Crystal	Space group	Case	Theory	Remark	Result
NaSbSe2	R-3m, #166	biaxially strained by +0.75% in the (11-20) plane	Hartree-Fock	-	softest optical mode frequency at q = 0 (negative if unstable) -153.1 cm⁻¹
DyIrSi3	I4mm, #107	uniaxial [100] strain of +2%	GGA-PBEsol	-	net spin moment 0.9 μ_B/atom
PtAu2	Cmcm, #63	-	r2SCAN meta-GGA	-	ρ(300 K) 4 uOhm cm
YTi2N3	I4/mmm, #139	-	revTPSS	-	cell volume per atom 11 A^3/atom
Pt7Ni2	P-31m, #162	biaxially strained by +2.4% in the (11-20) plane	HSE06 hybrid DFT	-	DOS within ~0.2 eV of EF 0.490 states/eV per atom; near-EF spin polarization -15.45 %; maximum local spin moment 1.504 μB
Na4KH5	R-3m	-	r2SCAN+SOC	-	cell volume per atom 15 A^3/atom
Ti5C2N3	P-6m2, #187	-	LAK	-	cell volume per atom 10 A^3/atom
Ga7PSb6	I-4m2, #119	-	r2SCAN+SOC	-	calculated energy band gap 0.2 eV
SnPtS3Se	Cm, #8	uniaxial [001] strain of +2%	rVV10	without LO-TO splitting	top zone-centre optical mode 301 cm⁻¹
Li2PbGeS4	I-42m, #121	with the lattice vectors of Li2PbGeSe4	GGA-PBEsol	without LO-TO splitting	top zone-centre optical mode 354 cm⁻¹
zinc-blende Si0.5Ge0.5	-	-	GGA-PBEsol	-	average lattice thermal conductivity at 300 K 112.6 W/(m·K); directionally averaged lattice thermal conductivity at 300 K without isotope scattering 156.1 W/(m·K)
LaYV2O8	I-4, #82	-	PET-OMAD-S (machine-learned potential)	-	transverse wave speed cT in a polycrystalline solid 3.064 km/s; Debye temperature ΘD from the average sound velocity 440.9 K
ordered SnS0.5Se0.5	I41/amd, #141	-	optB88-vdW	without LO-TO splitting	top zone-centre optical mode 156 cm⁻¹
ScNb2B6	P6/mmm, #191	-	BEEF-vdW	-	cell volume per atom 9 A^3/atom
RbLi2As	R-3m, #166	-	DFT-LDA	-	hole effective mass mh* harmonically averaged over directions 0.283 mₑ
FeGaSn	F-43m, #216	-	LDA (VWN)	not the ground state; doubtful	calculated energy band gap 0.0 eV
Sn2Mo2CGe3	Pmm2, #25	-	GGA-PBEsol	-	E_f 0.6 eV/atom
RbYIn2Cl6	R3	-	HSE06 hybrid DFT	-	calculated minimum direct energy gap 4.583 eV
tetragonal MoO2	-	-	r2SCAN meta-GGA	doubtful: differences from other cells or methods may come from unequal k-meshes, smearings or other settings	maximum local spin moment 1.364 μB
LaMgSi	I41md, #109	-	GGA-PBEsol	-	stiffness matrix element C33 119.7 GPa; stiffness matrix element C44 37.60 GPa; Hill-averaged Poisson ratio 0.247; isotropic aggregate VP 5.090 km/s; transverse wave speed cT in a polycrystalline solid 2.950 km/s; Debye temperature ΘD from the average sound velocity 334.8 K
In2Al2As3Sb	R3m, #160	uniaxial [1-100] strain of +1%	HSE06 hybrid DFT	-	calculated minimum direct energy gap 0.173 eV
H2AlBr5	P1, #1	-	HSE06+D3	-	calculated minimum direct energy gap 5.641 eV
InSiO3	P-31m	-	MACE-MPA-0 (machine-learned potential)	-	cell volume per atom 14 A^3/atom
Y2ScNa3O6	C2/m, #12	-	GGA-PBEsol	-	Hill shear modulus 60.14 GPa; E_Hill 148.8 GPa; Hill-averaged Poisson ratio 0.237; isotropic aggregate VP 6.497 km/s; transverse wave speed cT in a polycrystalline solid 3.813 km/s